| Compound | Theory | Newly formed Nb–H bond distance in product 1 [angstrom] | First-product Mayer bond order for the newly created Nb–H bond | Hirshfeld charge of Nb in the first product [e] | r_Al–Cl (new bond in product 2) [angstrom] | Mayer bond order (MBO) of the newly formed Al–Cl bond in the second product | Charge on the aluminum centre in the second product by Hirshfeld partitioning [e] |
|---|---|---|---|---|---|---|---|
| vapor-phase ligand metathesis of NbHCl₄ with AlH₃ giving NbH₂Cl₃ and AlH₂Cl | ωB97X-D3(BJ) | 1.72 | 0.94 | 0.67 | 2.10 | 1.18 | 0.52 |